Formula	Space group	Case	Theory	Shortest Sn–Sn distance [angstrom]
Al7SnTe2Se2S4	Cm, monoclinic	middle pair	PBE+D3(BJ)	3.689